cubic SnS (P213, No. 198) by r2SCAN+rVV10 → calculated density 4.71 g/cm³, signed distance to the hull of all other phases (positive above) 52 meV atom⁻¹, atomisation energy per atom 3.74 eV per atom [measured: SnS (Pnma): cohesive energy 682 kJ/mol (heats of formation); SnS (orthorhombic, Pnma): density 5.22 g/cm³ (298 K)]